Simulation summary

formula & system & functional & remark & result \\
\hline
amorphous InGaZnO$_{4}$ & O atom (neighbours Ga at 1.81 Å (which has 4 O), In at 2.14 Å (5 O), In at 2.60 Å (6 O); 2.55 Å from the defect) at interstitial H (charge -1; as H on metal; nearest metals Ga at 1.6 Å, In at 2.1 Å, In at 2.7 Å, Zn at 3.3 Å and In at 3.4 Å) & DFT (r2SCAN) & not checked against measurements; a learned potential made the glass; usually not the lowest form at this charge; without the cell's charged background, about 0.2 eV higher per unit of positive charge; with the core hole its sign may differ & initial-state O 1s binding-energy shift (relative to its element's mean in the defect-free film) -0.67 eV; initial-state O 1s binding-energy shift (relative to the same atom without the defect) -1.11 eV \\
third transition state in the aqueous cleavage of the Si-O bond of SiF3-OSi(OSiH3)3 (a cluster model of SiO2) by water & 3 further explicit waters, in pure water, associative path; at this point: H transfer & ωB97M-V/SMD//B3LYP-D4 & - & Si-O Wiberg bond order (bond to the leaving group) 0.42; intrinsic atomic orbital charge on the central Si 2.01 e; intrinsic atomic orbital charge on the leaving O -0.91 e \\
AlHMe2 adsorbed on bare Ir(111) & coverage 0.98 per nm², reacted: split into AlCH3 (on Ir), H (on Ir) and CH3 (on Ir), 1 Al-H and 1 Al-C bonds opened & vdW-DF2 & the same calculation in r2SCAN+rVV10 missed its lab check; counts from the monomer, though the vapour can be largely dimers; other products may be lower & reactive adsorption energy from the gas (negative if exothermic) -2.53 eV \\
F-covered Si(100)-p(2×1) with all dimers doubly occupied (one F per dimer Si) & C atom (in C5H5N; bonded to H and 2 C; one of 3 alike) of reacted pyridine (inserted into a surface Si-Si bond), adsorbed at an areal density of 0.85/nm² & r2SCAN on r2SCAN+rVV10 geometries & other products may be lower & Bader charge of C (ground state) -0.07 e; Bader charge of C (with the core hole, counting its charge) -1.22 e; adsorbate's gain of Bader electrons with the core hole (which overstates the charge transfer) 0.30; range of the initial-state C 1s shifts over the like atoms (highest less lowest) 0.22 eV \\
single W atom on freestanding InSe monolayer with one Se vacancy in the top Se layer & - & HSE06+rVV10 on r2SCAN+rVV10 geometries & the same calculation in r2SCAN+rVV10 missed its lab check & binding energy (at its deepest site, against the free atom, positive if bound) 5.82 eV; energy relative to an adatom on the pristine sheet (at its deepest site) -4.60 eV \\
amorphous HfO$_{2}$ with 6.7 OH per 100 Å² of surface & MoO2Cl2 adsorbed on a full inhibitor layer of trimethoxy(propyl)silane (bound by Si(nPr)(OMe)3 + H* → SiC5H13O2* + CH4O; 2.5 per nm²), less one molecule per cell,, A = 1.19 nm² per cell & r2SCAN+rVV10 & one patch of a glass that a learned potential made & shortest distance from the molecule's Cl to the surface's H 2.51 Å; shortest distance from the molecule's O to the surface's Hf 2.29 Å; shortest distance from the molecule's Mo to the surface's O 2.01 Å; height of the precursor's Mo above the undisturbed layer's top heavy atom -2.4 Å; net Bader charge of the adsorbed molecule -0.24 e \\
H-covered Ge(001)-2×1, with its top layer of Si & band of the twist of SiH2 bonded to two Ge (2 modes per cell) at the reacting site before the step H* + H* → H2(g) (with both atoms from the first of two neighbouring top atoms that aren't dimerised (SiH-H and SiH-H); each site atom also has an outer H), in-plane cell area of 2.6 nm² & rev-vdW-DF2 & - & harmonic wavenumber (intensity-weighted mean) 567 cm-1 \\
CrOF$_{2}$ + O channel of gas-phase CrO$_{2}$F$_{2}$ dissociation & - & ωB97M-V//ωB97X-D3(BJ) & not checked against measurements; unsure, as CCSD(T) disagrees; the double hybrid and the other functionals disagree & bond dissociation energy at 0 K 3.43 eV \\